Crystal  Case  Theory  Remark  Result
As vacancy with added NH near the interface of Al2O3 on cation-terminated In0.5Ga0.5As(001)  2.0 Å into the In0.5Ga0.5As from interface 1, the upper cation-terminated (001) face of In0.5Ga0.5As against Al2O3  r2SCAN  one site in one model; this method missed its lab check  length of the N-H bond, charge +1 1.028 Å; nitrogen–hydrogen harmonic stretching wavenumber, charge state +1 3349 cm^-1; anharmonic N-H stretch vibration wavenumber, q = +1 3192 cm^-1; harmonic ν(N-D) at q = +1 2447 cm^-1; anharmonically corrected N-D stretch wavenumber for charge state +1 2363 cm^-1
Si4O5N2/Si(001)  Si dangling bond (backed by three Si, a centre of the Pb family) with added NH2 near the interface, 0.9 Å into the Si from interface 1  r2SCAN  one site in one model; this method missed its lab check  length of the N-H bond, charge 0 1.014 Å; nitrogen–hydrogen harmonic stretching wavenumber, charge state 0 3482 cm^-1; anharmonic N-H stretch vibration wavenumber, q = 0 3321 cm^-1; harmonic ν(N-D) at q = 0 2544 cm^-1; anharmonically corrected N-D stretch wavenumber for charge state 0 2458 cm^-1
Si on Ga's site with added H near the interface of Si3N4 on the polar faces of Al0.25Ga0.75N  3.2 Å into the Al0.25Ga0.75N from interface 1, the metal face, (0001), of Al0.25Ga0.75N against Si3N4  r2SCAN  one site in one model; the passivant doesn't stay bonded at the defect; this method missed its lab check  length of the N-H bond, charge +2 1.017 Å; nitrogen–hydrogen harmonic stretching wavenumber, charge state +2 3430 cm^-1; anharmonic N-H stretch vibration wavenumber, q = +2 3262 cm^-1; harmonic ν(N-D) at q = +2 2507 cm^-1; anharmonically corrected N-D stretch wavenumber for charge state +2 2416 cm^-1
C on Si's site with added H near the interface of nitrided SiO2 on the polar faces of 4H-SiC  0.7 Å into the 4H-SiC from interface 1, the Si face, (0001), of 4H-SiC against nitrided SiO2  r2SCAN  one site in one model; the passivant doesn't stay bonded at the defect; this method missed its lab check  length of the N-H bond, charge 0 1.009 Å; nitrogen–hydrogen harmonic stretching wavenumber, charge state 0 3590 cm^-1; anharmonic N-H stretch vibration wavenumber, q = 0 3448 cm^-1; harmonic ν(N-D) at q = 0 2623 cm^-1; anharmonically corrected N-D stretch wavenumber for charge state 0 2547 cm^-1